## Cs4RbF5 (C2/m, no. 12)
r2SCAN results
mean nearest-neighbour (NN) distance of cesium for a coordination number of 6: 2.994 angstrom

## BiScCs2Te4 (P2/m, no. 10)
r2SCAN results
mean nearest-neighbour (NN) distance of cesium for a coordination number of 6: 3.817 angstrom

## ThCaCs2Se4 (P2/m, no. 10)
r2SCAN results
mean nearest-neighbour (NN) distance of cesium for a coordination number of 6: 3.633 angstrom

## Au2Cs4HCl (P2/m, no. 10)
HSE06 results
mean nearest-neighbour (NN) distance of cesium for a coordination number of 6: 3.565 angstrom

## CsSbO2 (C2/c)
HSE06 results
mean nearest-neighbour (NN) distance of cesium for a coordination number of 6: 3.262 angstrom

## CsRb3Tl2In2Te4 (Pm)
r2SCAN results
mean nearest-neighbour (NN) distance of cesium for a coordination number of 6: 3.833 angstrom
mean nearest-neighbour (NN) distance of rubidium for a coordination number of 6: 3.715 angstrom

## Fr3CsCuBr3 (Amm2)
r2SCAN results
mean nearest-neighbour (NN) distance of cesium for a coordination number of 6: 3.699 angstrom

## AgCsO2 (C2/c, no. 15)
HSE06 results
mean nearest-neighbour (NN) distance of cesium for a coordination number of 6: 3.147 angstrom